Relaxed structures from a DFT study of N on O's site near the interface of amorphous SiO2 on amorphous InGaZnO4

They can include metastable forms and reference structures, such as a clean host or a free molecule. Learned potentials proposed many of the starting structures, and made any amorphous part.

A periodic cell (Ga20In20NO149Si35Zn20, net moment 1 μB), relaxed in HSE06:
245
Lattice="11 0 0 0 11 0 0 0 26.3236" pbc="T T T"
O 4.767 10.329 0.003
Si 9.311 10.088 0.095
O 7.621 9.973 0.18
O 9.751 0.558 0.42
O 6.714 1.905 0.399
O 1.55 7.509 0.534
Zn 8.84 2.161 0.588
O 4.646 3.765 0.552
Zn 0.433 5.817 0.602
Ga 6.273 0.167 0.718
O 2.167 2.515 0.727
O 2.151 10.473 0.818
In 5.386 5.803 0.909
O 9.525 6.052 1.009
O 6.641 7.459 1.113
O 9.991 9.049 1.166
In 8.609 7.611 1.874
Ga 0.923 8.723 1.93
Zn 2.99 3.884 1.986
In 1.906 1.017 2.202
O 9.046 3.228 2.181
O 1.044 4.738 2.198
O 6.042 10.784 2.477
O 4.315 5.41 2.672
Zn 4.609 9.392 2.742
Ga 10.683 3.611 2.868
O 2.717 8.472 2.851
O 10.972 7.489 3.099
O 0.745 10.26 3.122
O 5.987 2.836 3.192
O 0.434 2.007 3.312
O 3.117 2.538 3.444
O 3.506 10.943 3.361
Zn 7.851 2.497 3.47
O 8.158 8.555 3.654
Ga 5.543 4.508 3.797
Zn 3.657 6.995 3.758
O 7.007 5.608 3.928
Zn 0.795 5.905 3.91
Zn 7.406 10.306 3.853
In 5.032 1.203 4.022
O 8.548 0.844 4.241
Ga 2.232 9.858 4.168
O 5.136 8.214 4.277
O 10.351 4.523 4.503
In 10.63 0.621 4.651
In 9.944 8.166 4.78
O 2.414 6.135 4.943
Zn 6.836 7.397 4.855
Ga 2.55 2.201 5.176
O 6.162 10.89 5.27
O 1.729 0.558 5.4
In 8.404 4.944 5.379
O 4.753 4.574 5.46
O 7.292 3.167 5.594
O 2.616 9.013 5.717
O 10.539 9.843 5.718
O 8.584 6.956 5.824
O 4.246 1.877 5.906
Zn 5.06 9.315 5.984
O 0.182 7.015 6.108
O 10.102 1.861 6.307
O 1.86 3.557 6.26
Zn 10.864 3.655 6.334
Ga 3.142 4.974 6.292
In 7.925 1.255 6.359
Ga 1.885 7.525 6.524
Ga 5.64 3.522 6.744
O 6.231 7.953 6.971
O 9.443 4.789 7.286
In 1.992 10.483 7.258
O 2.986 6.375 7.453
Ga 10.012 6.624 7.513
O 8.17 10.517 7.457
Ga 4.495 0.971 7.649
O 6.121 1.838 7.605
Zn 10.036 9.828 7.597
O 4.242 10.15 7.566
O 6.582 4.908 7.683
O 3.985 3.886 7.901
Ga 7.527 8.853 7.898
O 2.735 1.258 8.175
O 1.582 8.618 8.189
Zn 10.354 1.655 8.34
O 9.217 8.126 8.258
O 8.477 2.228 8.444
Zn 5.702 6.625 8.395
Ga 2.385 3.017 8.458
O 0.308 10.98 8.452
Ga 7.959 4.028 8.604
O 0.553 3.253 8.741
O 0.36 6.159 8.79
Ga 6.798 1.486 9.399
In 2.292 6.964 9.405
O 4.353 7.633 9.501
O 6.846 9.122 9.604
O 5.021 0.711 9.673
Ga 10.78 4.676 9.664
In 4.748 9.615 9.71
Zn 4.819 4.077 9.823
O 6.615 3.303 9.93
O 8.948 4.88 9.93
Zn 0.914 9.634 9.991
O 3.11 3.01 10.252
O 6.306 6.136 10.434
O 3.498 5.551 10.57
O 2.855 10.113 10.739
O 7.659 0.721 10.827
In 8.339 9.697 10.906
O 10.301 10.338 10.863
In 3.151 1.111 11
O 1.389 7.983 11.098
Ga 7.939 5.827 11.223
O 0.534 4.958 11.329
Ga 4.788 6.725 11.315
O 9.776 2.489 11.45
Zn 2.37 4.277 11.527
O 8.991 7.252 11.684
In 7.749 2.642 11.813
Ga 10.592 0.879 11.867
O 1.289 1.57 11.996
O 4.757 8.476 12.058
O 5.737 2.482 12.356
In 0.135 6.891 12.356
Zn 10.573 3.823 12.627
O 7.61 4.616 12.574
In 2.705 8.894 12.722
O 7.576 9.477 12.818
O 3.623 1.12 13.063
O 4.58 5.697 13.072
O 9.94 0.022 13.434
O 2.203 6.84 13.384
Si 5.13 1.526 13.542
O 2.473 4.156 13.459
Zn 8.518 7.891 13.534
Ga 5.762 9.18 13.531
O 5.936 0.118 13.684
O 10.256 5.481 13.665
O 10.411 8.366 13.709
O 1.383 10.109 13.744
Zn 7.919 0.184 13.782
In 5.973 4.214 13.888
Si 3.133 5.608 13.895
In 1.927 2.047 13.997
O 8.243 2.084 14.012
O 10.877 2.667 14.153
Si 10.857 9.854 14.154
O 6.679 7.757 14.41
O 4.09 9.178 14.509
O 5.122 2.535 14.774
Si 9.484 2.529 14.98
Si 9.775 5.438 15.206
O 8.669 6.624 15.428
O 9.117 4.006 15.549
O 6.37 5.297 15.516
O 3.434 5.629 15.484
Si 7.023 6.72 15.626
O 10.415 10.005 15.722
O 2.122 1.967 15.967
O 0.05 5.688 16.148
Si 4.068 9.633 16.078
O 9.73 1.52 16.212
O 5.419 10.491 16.283
O 2.771 10.477 16.503
O 7.933 10.71 16.457
Si 9.534 10.981 16.654
O 4.402 3.716 17.045
Si 3.607 5.101 17.009
O 6.661 7.386 17.049
Si 2.498 0.96 17.133
O 4.207 8.394 17.089
Si 6.542 0.121 17.227
O 6.334 1.717 17.324
O 2.111 4.949 17.628
Si 0.601 5.524 17.641
Si 5.003 2.486 17.877
Si 5.27 7.47 17.876
O 3.831 1.375 17.974
O 4.483 6.071 17.972
O 1.31 0.89 18.226
O 9.948 10.759 18.187
O 0.6 7.012 18.285
O 10.613 4.572 18.504
O 6.5 10.515 18.727
Si 10.947 0.713 19.041
O 10.123 2.086 19.251
N 5.487 3.212 19.35
O 5.735 8.07 19.316
O 2.618 8.109 19.631
Si 1.167 7.399 19.731
Si 10.361 3.587 19.757
Si 5.879 9.592 19.891
O 4.358 9.973 20.315
O 0.268 0.061 20.473
O 3.124 4.042 20.476
O 0.182 8.428 20.491
O 1.329 6.049 20.589
O 0.661 3.534 20.702
Si 4.713 3.907 20.682
O 9.12 4.097 20.684
O 5.228 5.428 20.904
Si 3.339 8.859 20.876
Si 1.77 4.6 21.116
O 6.729 9.76 21.246
Si 0.615 9.752 21.33
O 2.188 9.635 21.699
O 4.049 7.721 21.798
O 4.992 3.011 21.998
Si 4.997 6.455 22.118
Si 8.829 3.972 22.267
O 7.558 3.03 22.54
O 6.466 6.985 22.472
O 1.905 4.751 22.711
O 10.84 9.819 22.724
O 6.088 0.832 22.846
O 8.906 8.046 22.838
Si 6.767 10.366 22.765
Si 6.125 2.428 22.984
O 10.16 3.446 23.011
O 8.534 5.422 22.979
O 8.348 10.611 23.068
Si 7.865 6.887 23.222
O 4.353 5.599 23.363
Si 9.44 9.48 23.401
O 6.116 9.383 23.843
Si 2.903 5.087 23.916
O 5.777 2.878 24.504
Si 10.562 3.467 24.581
O 0.728 2.383 24.836
O 2.956 3.719 24.796
O 2.343 6.367 24.75
O 7.612 6.927 24.832
O 9.685 9.432 24.987
O 2.977 0.945 25.107
O 2.823 9.106 25.082
O 10.881 4.956 25.182
O 9.131 3.196 25.33
Si 2.24 2.387 25.433
In 6.193 8.459 25.625
In 8.699 5.279 25.656
Si 2.745 7.601 25.721
Si 3.163 10.503 25.882
Si 5.945 3.219 26.075
O 4.299 7.298 26.188
O 6.864 4.562 26.295

A periodic cell (Ga20In20NO149Si35Zn20, charge -1), relaxed in HSE06:
245
Lattice="11 0 0 0 11 0 0 0 26.3236" pbc="T T T"
O 4.768 10.334 0.006
Si 9.316 10.099 0.087
O 7.627 9.977 0.178
O 9.758 0.563 0.44
O 6.729 1.911 0.468
O 1.55 7.513 0.533
Zn 8.845 2.167 0.602
O 4.661 3.766 0.585
Zn 0.429 5.819 0.582
Ga 6.28 0.164 0.721
O 2.176 2.513 0.726
O 2.152 10.468 0.818
In 5.388 5.814 0.9
O 9.518 6.062 0.983
O 6.629 7.482 1.103
O 9.999 9.051 1.149
In 8.6 7.622 1.84
Ga 0.928 8.729 1.917
Zn 3.003 3.882 1.975
In 1.909 1.019 2.197
O 9.05 3.234 2.198
O 1.045 4.741 2.189
O 6.041 10.773 2.481
O 4.319 5.422 2.672
Zn 4.61 9.387 2.736
Ga 10.691 3.614 2.87
O 2.728 8.474 2.85
O 10.986 7.494 3.092
O 0.748 10.26 3.118
O 5.984 2.833 3.205
O 0.439 2.007 3.312
O 3.117 2.541 3.445
O 3.507 10.944 3.361
Zn 7.85 2.5 3.475
O 8.164 8.555 3.633
Ga 5.54 4.509 3.793
Zn 3.662 6.997 3.761
Zn 7.412 10.304 3.85
O 7.007 5.604 3.924
Zn 0.804 5.908 3.897
In 5.035 1.196 4.027
O 8.55 0.844 4.24
Ga 2.233 9.857 4.166
O 5.14 8.216 4.286
O 10.361 4.527 4.505
In 10.632 0.621 4.649
Zn 6.843 7.398 4.839
In 9.945 8.163 4.765
O 2.416 6.133 4.942
Ga 2.549 2.197 5.174
O 6.173 10.888 5.274
O 1.726 0.554 5.401
In 8.408 4.945 5.375
O 4.754 4.57 5.458
O 7.3 3.167 5.595
O 2.608 9.011 5.715
O 10.522 9.842 5.71
O 8.579 6.96 5.807
O 4.241 1.866 5.906
Zn 5.075 9.313 5.996
O 0.179 7.017 6.103
O 10.107 1.86 6.306
O 1.862 3.555 6.261
Zn 10.865 3.656 6.338
Ga 3.146 4.973 6.293
In 7.928 1.254 6.362
Ga 1.881 7.524 6.526
Ga 5.645 3.527 6.746
O 6.238 7.959 6.99
O 9.445 4.795 7.28
In 1.996 10.479 7.263
O 2.981 6.373 7.452
Ga 10.017 6.624 7.513
O 8.17 10.522 7.469
O 6.121 1.84 7.598
Zn 10.036 9.826 7.593
O 4.239 10.148 7.566
Ga 4.495 0.969 7.655
O 6.589 4.915 7.675
O 3.988 3.887 7.898
Ga 7.53 8.859 7.923
O 2.731 1.26 8.174
O 1.575 8.615 8.186
Zn 10.353 1.653 8.345
O 9.221 8.123 8.252
O 8.479 2.235 8.436
Zn 5.71 6.626 8.407
Ga 2.384 3.021 8.451
O 0.306 10.977 8.452
Ga 7.956 4.031 8.608
O 0.55 3.256 8.736
O 0.366 6.157 8.785
Ga 6.795 1.494 9.395
In 2.293 6.97 9.408
O 4.352 7.634 9.498
O 6.853 9.122 9.63
O 5.019 0.711 9.661
Ga 10.779 4.679 9.664
In 4.753 9.613 9.731
Zn 4.818 4.073 9.835
O 6.616 3.309 9.919
O 8.947 4.894 9.923
Zn 0.907 9.639 10.004
O 3.103 3.013 10.244
O 6.302 6.134 10.437
O 3.495 5.551 10.566
O 2.848 10.113 10.728
O 7.657 0.723 10.811
O 10.297 10.349 10.872
In 3.127 1.112 10.991
In 8.332 9.715 10.951
O 1.388 7.983 11.101
Ga 7.934 5.818 11.232
O 0.529 4.963 11.327
Ga 4.784 6.721 11.325
O 9.763 2.493 11.449
Zn 2.366 4.279 11.527
O 8.983 7.246 11.697
In 7.74 2.611 11.842
Ga 10.582 0.888 11.888
O 1.278 1.586 11.994
O 4.762 8.484 12.045
O 5.714 2.46 12.302
In 0.138 6.894 12.369
Zn 10.566 3.829 12.626
O 7.595 4.6 12.572
In 2.708 8.893 12.738
O 7.588 9.486 12.865
O 3.605 1.097 13.042
O 4.572 5.697 13.068
O 9.923 0.025 13.444
O 2.463 4.156 13.45
O 2.203 6.837 13.392
Si 5.113 1.522 13.503
Ga 5.759 9.179 13.538
Zn 8.516 7.879 13.552
O 5.926 0.121 13.659
O 10.255 5.486 13.669
O 10.411 8.37 13.713
O 1.371 10.117 13.724
Zn 7.898 0.164 13.933
In 5.962 4.214 13.9
Si 3.132 5.6 13.91
In 1.931 2.052 14.005
O 8.233 2.083 14.024
O 10.866 2.669 14.14
Si 10.85 9.861 14.156
O 6.659 7.733 14.396
O 4.082 9.166 14.495
O 5.085 2.546 14.717
Si 9.482 2.54 14.983
Si 9.775 5.447 15.214
O 8.666 6.638 15.42
O 9.113 4.016 15.544
O 6.388 5.285 15.519
O 3.446 5.592 15.486
Si 7.014 6.718 15.628
O 10.416 10.013 15.724
O 2.091 1.97 15.966
Si 4.068 9.637 16.069
O 9.746 1.535 16.21
O 0.043 5.692 16.158
O 5.44 10.464 16.236
O 7.929 10.745 16.386
O 2.772 10.49 16.459
Si 9.53 10.997 16.648
O 4.39 3.66 17.05
Si 3.627 5.042 17.024
O 6.65 7.393 17.04
Si 2.524 0.972 17.129
O 4.197 8.398 17.079
Si 6.524 0.158 17.194
O 6.316 1.734 17.263
O 2.11 4.936 17.619
Si 0.61 5.514 17.651
Si 5.255 7.466 17.872
O 3.849 1.348 17.953
Si 5.037 2.505 18.023
O 4.479 6.068 17.952
O 1.303 0.867 18.197
O 9.921 10.775 18.184
O 0.604 7.003 18.291
O 10.615 4.569 18.515
O 6.512 10.496 18.673
Si 10.953 0.712 19.029
O 10.143 2.087 19.263
O 5.724 8.08 19.304
N 5.519 3.005 19.486
O 2.62 8.11 19.621
Si 1.18 7.383 19.737
Si 10.368 3.589 19.776
Si 5.875 9.614 19.859
O 4.354 9.978 20.299
O 0.277 0.041 20.453
O 3.14 4.022 20.472
O 0.188 8.408 20.499
Si 4.76 3.818 20.643
O 1.351 6.04 20.595
O 0.66 3.543 20.727
O 9.121 4.099 20.698
O 5.221 5.393 20.905
Si 3.353 8.851 20.865
Si 1.811 4.584 21.11
O 6.726 9.783 21.218
Si 0.626 9.74 21.32
O 2.196 9.619 21.698
O 4.064 7.715 21.782
O 4.913 3.128 22.148
Si 5.004 6.428 22.088
Si 8.809 3.969 22.274
O 6.473 6.987 22.45
O 7.533 3.052 22.576
O 1.926 4.751 22.715
O 10.839 9.825 22.71
Si 6.755 10.397 22.733
O 6.071 0.856 22.823
O 8.906 8.053 22.841
Si 6.081 2.456 22.992
O 10.141 3.432 23.02
O 8.545 5.425 23.01
O 8.34 10.624 23.046
Si 7.859 6.894 23.21
O 4.37 5.651 23.398
Si 9.434 9.498 23.382
O 6.114 9.413 23.826
Si 2.93 5.089 23.908
O 5.801 2.821 24.563
Si 10.564 3.467 24.578
O 0.739 2.392 24.837
O 2.976 3.728 24.811
O 2.339 6.352 24.766
O 7.597 6.941 24.825
O 9.684 9.464 24.971
O 2.976 0.944 25.109
O 2.823 9.105 25.081
O 10.879 4.961 25.171
Si 2.253 2.396 25.427
O 9.144 3.196 25.351
In 8.695 5.283 25.62
In 6.185 8.468 25.593
Si 2.744 7.597 25.714
Si 3.164 10.503 25.879
Si 5.96 3.212 26.108
O 4.298 7.308 26.191
O 6.874 4.565 26.312

A periodic cell (Ga20In20NO149Si35Zn20, charge +4, net moment 1 μB), relaxed in HSE06:
245
Lattice="11 0 0 0 11 0 0 0 26.3236" pbc="T T T"
Si 9.287 10.086 0.103
O 9.774 0.555 0.346
O 6.692 1.912 0.286
O 7.6 9.989 0.257
O 4.595 10.375 0.296
Zn 8.862 2.153 0.394
O 4.635 3.794 0.497
Zn 0.508 5.843 0.548
O 1.627 7.496 0.531
Ga 6.23 0.194 0.692
O 2.074 2.542 0.663
O 1.939 10.432 0.78
In 5.454 5.807 0.943
O 9.624 6.019 1.081
O 6.84 7.363 1.09
O 10.026 9.079 1.161
Zn 3.014 3.929 1.863
Ga 0.93 8.837 1.852
O 9.176 3.169 2.029
In 8.762 7.6 1.983
In 1.823 1.059 2.13
O 1.105 4.797 2.19
Zn 4.522 9.544 2.535
O 6.062 10.963 2.492
O 4.344 5.479 2.674
Ga 10.726 3.682 2.819
O 2.641 8.569 2.834
O 10.923 7.582 3.1
O 0.683 10.373 3.145
Zn 7.911 2.448 3.213
O 3.443 0.044 3.266
O 3.201 2.616 3.302
O 6.103 2.979 3.25
O 0.562 2.155 3.462
Zn 3.667 7.106 3.669
O 8.184 8.649 3.71
Ga 5.554 4.62 3.838
Zn 0.815 6.001 3.845
In 4.986 1.344 3.87
O 7.025 5.726 3.929
Zn 7.346 10.38 3.863
O 5.135 8.375 4.106
Ga 2.211 9.961 4.139
O 8.533 0.923 4.236
O 10.299 4.604 4.433
In 10.612 0.683 4.667
Zn 6.824 7.514 4.778
In 9.98 8.268 4.829
O 2.418 6.293 4.922
Ga 2.414 2.33 4.951
O 6.073 0.086 5.272
In 8.405 5.009 5.32
O 1.743 0.653 5.39
O 4.776 4.762 5.508
O 4.179 2.074 5.75
O 2.681 9.153 5.705
Zn 5.002 9.403 5.835
O 10.636 9.921 5.801
O 7.229 3.327 5.864
O 8.641 7.01 5.892
O 1.77 3.696 6.017
O 0.23 7.099 6.134
Zn 10.829 3.699 6.232
Ga 3.076 5.019 6.233
In 7.821 1.324 6.325
O 10.029 1.925 6.326
Ga 1.955 7.621 6.439
Ga 5.543 3.607 6.79
O 6.184 7.998 6.79
Ga 4.428 0.983 7.22
In 1.872 10.57 7.224
O 9.387 4.822 7.293
O 8.087 10.516 7.34
O 3.164 6.51 7.381
Ga 9.981 6.702 7.47
Zn 9.943 9.925 7.624
O 4.364 10.2 7.554
O 5.929 1.886 7.715
Ga 7.47 8.836 7.816
O 3.821 3.97 7.859
Zn 5.202 6.723 7.914
O 6.324 4.9 8.009
O 2.833 1.232 8.176
O 1.626 8.688 8.168
Zn 10.301 1.731 8.318
O 9.178 8.181 8.319
O 0.251 0.048 8.493
O 8.36 2.236 8.489
Ga 7.969 4.084 8.509
Ga 2.44 2.962 8.592
O 0.358 6.186 8.742
O 0.597 3.244 8.751
In 2.255 7.007 9.34
Ga 6.694 1.568 9.412
O 4.362 7.69 9.475
O 6.842 9.084 9.549
Ga 10.802 4.694 9.601
In 4.764 9.688 9.63
Zn 4.972 4.323 9.733
O 8.954 4.852 9.906
Zn 0.915 9.67 9.939
O 5.234 0.621 10.219
O 6.584 3.245 10.195
O 3.226 2.998 10.326
O 3.423 5.63 10.536
O 6.226 5.961 10.704
O 2.838 10.134 10.723
In 8.416 9.294 10.834
O 7.618 0.653 10.887
O 10.242 10.245 10.857
In 3.271 1.101 11.1
O 1.344 7.973 11.064
Ga 7.961 5.801 11.166
Ga 4.736 6.83 11.206
O 0.516 4.894 11.308
O 9.71 2.327 11.467
Zn 2.398 4.285 11.506
O 8.964 7.277 11.639
Ga 10.605 0.759 11.864
In 7.718 2.652 11.921
O 1.308 1.472 11.999
O 4.723 8.504 12.081
In 0.158 6.82 12.346
Zn 10.549 3.728 12.57
O 7.824 4.648 12.615
In 2.667 8.863 12.576
O 7.513 9.441 12.779
O 5.83 2.641 13.011
O 4.487 5.789 13.061
O 3.693 1.203 13.233
O 2.122 6.838 13.396
O 2.48 4.131 13.486
Ga 5.763 9.108 13.547
O 9.995 10.928 13.469
Zn 8.529 7.884 13.557
Zn 7.984 0.099 13.704
In 6.053 4.604 13.651
O 10.319 5.385 13.658
O 10.415 8.294 13.701
O 1.449 10.02 13.729
Si 5.135 1.476 13.904
Si 3.061 5.616 13.874
O 5.955 0.085 14.006
In 1.845 1.969 13.981
O 8.256 1.989 14.018
O 10.857 2.599 14.151
Si 10.931 9.76 14.16
O 6.698 7.654 14.422
O 4.156 8.997 14.591
Si 9.487 2.413 15.003
Si 9.821 5.338 15.186
O 4.924 2.23 15.381
O 8.681 6.499 15.386
O 6.333 5.214 15.53
O 3.427 5.678 15.473
O 9.186 3.906 15.594
Si 7.072 6.618 15.626
O 10.615 9.897 15.751
O 1.943 1.507 15.909
O 0.043 5.757 16.145
O 9.628 1.324 16.186
Si 4.078 9.262 16.158
O 8.098 10.219 16.536
O 5.49 9.837 16.692
O 2.812 10.075 16.668
Si 9.642 10.781 16.673
Si 5.13 1.886 16.927
Si 3.446 6.116 16.995
O 4.076 7.775 17.031
Si 2.45 0.616 17.1
O 6.775 7.269 17.086
O 6.539 1.204 17.182
Si 6.757 10.599 17.35
O 3.898 1.2 17.632
Si 0.464 5.748 17.684
O 2.107 5.672 17.703
O 5.174 3.335 17.988
O 4.696 5.795 18.005
Si 5.481 7.217 18.01
O 10.073 10.645 18.208
O 1.482 0.644 18.369
O 10.751 4.526 18.431
O 0.174 7.152 18.428
O 6.755 10.306 18.923
Si 0.034 0.616 19.08
O 10.284 2.038 19.081
N 5.377 3.12 19.183
O 5.787 7.951 19.376
O 2.426 8.111 19.594
Si 10.464 3.516 19.666
Si 0.948 7.45 19.817
Si 5.895 9.486 20.013
O 4.324 9.858 20.142
O 3.164 4.21 20.395
O 9.166 3.97 20.523
O 0.233 0.089 20.576
O 0.755 3.473 20.629
O 1.187 6.039 20.554
Si 4.708 4.033 20.693
O 0.084 8.468 20.697
O 5.402 5.464 20.843
Si 3.256 8.829 20.802
Si 1.745 4.635 21.086
O 6.567 9.667 21.433
Si 0.603 9.804 21.466
O 4.006 7.66 21.657
O 2.204 9.652 21.698
O 5.062 2.993 21.831
Si 8.849 3.99 22.116
Si 5.021 6.481 22.085
O 7.589 3.036 22.433
O 6.415 7.098 22.538
O 8.497 5.492 22.602
O 1.909 4.77 22.668
O 8.893 8.102 22.767
O 6.067 0.873 22.855
Si 6.164 2.467 22.928
O 10.186 3.561 22.904
O 10.861 9.902 22.872
Si 6.727 10.399 22.89
Si 7.904 6.888 23.117
O 8.323 10.637 23.079
O 4.355 5.523 23.222
Si 9.412 9.501 23.423
Si 2.926 5.055 23.88
O 6.084 9.52 24.057
O 5.785 3.001 24.407
Si 10.562 3.531 24.481
O 0.698 2.408 24.727
O 2.965 3.664 24.716
O 7.722 6.833 24.738
O 2.462 6.335 24.755
O 9.548 9.347 25.011
O 2.917 0.907 25.125
O 10.897 4.989 25.144
O 2.871 9.086 25.098
O 9.11 3.252 25.192
Si 2.188 2.369 25.371
In 6.394 8.35 25.645
Si 2.835 7.581 25.735
In 8.74 5.287 25.753
Si 3.075 10.482 25.93
Si 5.934 3.254 26.008
O 4.401 7.311 26.209
O 6.885 4.556 26.305

A periodic cell (Ga20In20NO149Si35Zn20, charge +3), relaxed in HSE06:
245
Lattice="11 0 0 0 11 0 0 0 26.3236" pbc="T T T"
Si 9.29 10.085 0.112
O 7.604 9.982 0.248
O 4.638 10.353 0.216
O 6.694 1.902 0.271
O 9.766 0.557 0.363
Zn 8.847 2.153 0.431
O 4.639 3.778 0.486
O 1.614 7.487 0.52
Zn 0.5 5.827 0.571
Ga 6.233 0.188 0.696
O 2.109 2.529 0.673
O 1.982 10.435 0.776
In 5.441 5.788 0.938
O 9.611 6.016 1.07
O 6.807 7.36 1.091
O 10.022 9.067 1.161
Zn 2.999 3.91 1.906
Ga 0.931 8.802 1.867
O 9.118 3.192 2.049
In 8.74 7.591 1.965
In 1.836 1.04 2.144
O 1.084 4.768 2.192
O 6.053 10.916 2.485
Zn 4.55 9.498 2.594
O 4.323 5.442 2.664
Ga 10.7 3.651 2.82
O 2.662 8.535 2.822
O 10.93 7.548 3.088
O 0.696 10.331 3.127
O 6.059 2.931 3.212
O 3.457 0.009 3.279
Zn 7.887 2.444 3.266
O 3.172 2.583 3.346
O 0.503 2.098 3.396
Zn 3.656 7.068 3.687
O 8.176 8.627 3.685
Ga 5.541 4.575 3.825
In 4.991 1.299 3.914
O 7.007 5.68 3.908
Zn 0.788 5.96 3.874
Zn 7.363 10.362 3.861
O 5.133 8.32 4.137
Ga 2.21 9.926 4.134
O 8.53 0.906 4.24
O 10.297 4.566 4.439
In 10.608 0.663 4.66
Zn 6.829 7.475 4.785
In 9.965 8.232 4.811
O 2.409 6.245 4.923
Ga 2.455 2.291 5.025
O 6.094 0.028 5.259
In 8.389 4.967 5.318
O 1.734 0.623 5.379
O 4.76 4.708 5.492
O 2.657 9.102 5.686
O 4.197 2.021 5.804
O 7.211 3.271 5.78
O 8.609 6.975 5.833
O 10.624 9.887 5.762
Zn 5.011 9.397 5.854
O 1.769 3.662 6.054
O 0.211 7.048 6.107
Ga 3.078 4.993 6.242
O 10.04 1.893 6.321
Zn 10.816 3.677 6.268
In 7.834 1.304 6.364
Ga 1.931 7.584 6.445
Ga 5.558 3.567 6.771
O 6.175 7.996 6.816
In 1.899 10.535 7.217
O 9.365 4.796 7.276
Ga 4.419 1.007 7.371
O 3.163 6.485 7.38
O 8.105 10.489 7.353
Ga 9.972 6.644 7.457
O 4.273 10.198 7.526
Zn 9.96 9.866 7.594
O 5.98 1.868 7.716
Ga 7.476 8.815 7.839
O 3.826 3.946 7.865
Zn 5.207 6.692 7.918
O 6.329 4.892 7.953
O 1.608 8.647 8.146
O 2.759 1.253 8.169
Zn 10.293 1.693 8.325
O 9.179 8.134 8.25
O 0.251 0.004 8.466
O 8.379 2.223 8.476
Ga 2.401 2.984 8.588
Ga 7.912 4.041 8.583
O 0.369 6.141 8.714
O 0.562 3.234 8.754
In 2.244 6.988 9.341
Ga 6.69 1.5 9.49
O 4.358 7.683 9.467
Ga 10.783 4.68 9.62
O 6.818 9.132 9.55
In 4.718 9.682 9.611
Zn 4.932 4.287 9.73
O 8.944 4.884 9.891
Zn 0.884 9.667 9.94
O 5.031 0.677 9.976
O 6.593 3.264 10.131
O 3.188 3.027 10.321
O 3.435 5.637 10.541
O 6.239 5.971 10.714
O 2.8 10.124 10.725
In 8.289 9.705 10.849
O 7.615 0.732 10.938
O 10.26 10.299 10.876
O 1.329 7.974 11.042
In 3.235 1.108 11.064
Ga 7.984 5.848 11.169
Ga 4.749 6.842 11.203
O 0.517 4.945 11.308
O 9.799 2.443 11.478
Zn 2.378 4.311 11.509
O 8.991 7.29 11.663
Ga 10.603 0.831 11.853
In 7.774 2.629 11.872
O 1.325 1.488 12.001
O 4.718 8.525 12.08
In 0.102 6.87 12.316
Zn 10.559 3.8 12.619
O 7.856 4.634 12.581
In 2.644 8.869 12.557
O 7.494 9.505 12.809
O 5.852 2.658 13.004
O 4.502 5.808 13.063
O 3.7 1.232 13.207
O 2.125 6.857 13.379
O 2.487 4.153 13.486
Zn 8.53 7.944 13.49
O 9.995 10.982 13.468
In 6.091 4.624 13.608
Ga 5.756 9.132 13.55
Zn 7.963 0.171 13.714
O 10.342 5.433 13.688
O 10.414 8.339 13.716
O 1.454 10.044 13.733
Si 5.133 1.512 13.892
Si 3.067 5.641 13.86
In 1.856 1.987 13.968
O 8.276 2.04 14.041
O 5.936 0.118 14.052
O 10.886 2.642 14.191
Si 10.928 9.808 14.152
O 6.725 7.676 14.401
O 4.166 8.992 14.603
Si 9.506 2.456 15.024
Si 9.842 5.38 15.209
O 4.892 2.272 15.377
O 8.708 6.534 15.427
O 6.355 5.24 15.497
O 3.425 5.695 15.467
O 9.209 3.948 15.623
Si 7.098 6.642 15.604
O 10.616 9.951 15.751
O 1.939 1.482 15.89
O 9.632 1.373 16.218
O 0.078 5.779 16.163
Si 4.077 9.26 16.165
O 8.085 10.272 16.525
O 5.475 9.859 16.711
O 2.785 10.037 16.672
Si 9.633 10.822 16.671
Si 5.091 1.888 16.91
Si 3.469 6.112 16.989
O 4.087 7.774 17.043
Si 2.424 0.584 17.079
O 6.786 7.298 17.064
O 6.512 1.246 17.189
Si 6.745 10.637 17.345
O 3.885 1.144 17.603
O 2.141 5.673 17.724
Si 0.497 5.755 17.697
O 4.743 5.781 17.974
Si 5.502 7.223 17.992
O 4.904 3.248 18.127
O 10.047 10.662 18.213
O 1.465 0.636 18.355
O 10.78 4.535 18.446
O 0.207 7.159 18.443
O 6.761 10.329 18.917
Si 0.023 0.62 19.08
O 10.288 2.049 19.102
N 5.526 3.184 19.176
O 5.802 7.956 19.362
O 2.455 8.111 19.613
Si 10.485 3.527 19.679
Si 0.977 7.451 19.832
Si 5.917 9.489 20.002
O 4.349 9.865 20.155
O 3.189 4.221 20.379
O 9.197 3.999 20.543
O 0.24 0.088 20.573
O 0.782 3.471 20.633
O 1.208 6.04 20.568
Si 4.739 4.048 20.67
O 0.111 8.469 20.71
Si 3.282 8.838 20.818
O 5.418 5.483 20.854
Si 1.776 4.632 21.082
O 6.606 9.656 21.416
Si 0.622 9.812 21.47
O 4.029 7.675 21.681
O 2.224 9.671 21.701
O 5.076 2.989 21.804
Si 8.868 3.994 22.134
Si 5.041 6.489 22.102
O 7.599 3.044 22.427
O 6.441 7.097 22.545
O 8.52 5.491 22.648
O 1.94 4.757 22.663
O 6.088 0.866 22.822
O 8.919 8.103 22.778
Si 6.174 2.461 22.909
O 10.197 3.543 22.921
O 10.881 9.911 22.875
Si 6.751 10.393 22.873
Si 7.923 6.897 23.143
O 8.344 10.64 23.069
O 4.375 5.529 23.238
Si 9.433 9.507 23.429
Si 2.941 5.054 23.884
O 6.107 9.506 24.029
O 5.786 2.982 24.389
Si 10.572 3.517 24.501
O 0.714 2.402 24.746
O 2.975 3.666 24.72
O 2.454 6.338 24.738
O 7.731 6.855 24.758
O 9.573 9.366 25.013
O 2.934 0.908 25.109
O 2.864 9.081 25.085
O 9.121 3.234 25.21
O 10.901 4.98 25.151
Si 2.209 2.366 25.382
In 8.738 5.277 25.744
Si 2.823 7.578 25.727
In 6.354 8.368 25.657
Si 3.097 10.479 25.914
Si 5.934 3.242 25.993
O 4.386 7.298 26.198
O 6.878 4.554 26.271
